Computed values

An O atom (bonded to 2 In, 1 Ga and 1 Zn; 3.46 Å from the defect) at an O vacancy holding two H (charge +2; as one H on metal and a hydroxyl; the missing O was bonded to 3 In and 1 Ga; nearest metals Ga at 1.9 Å, In at 2.3 Å, In at 2.4 Å, In at 2.6 Å and In at 3.5 Å) in amorphous InGaZnO4 of low density (5.53 g/cm³) was studied in LAK on r²SCAN geometries (remark: such values missed their lab check; a learned potential made the glass; includes a lasting rearrangement of the glass), where its quadrupole coupling C_Q of ¹⁷O equals 1.83 MHz.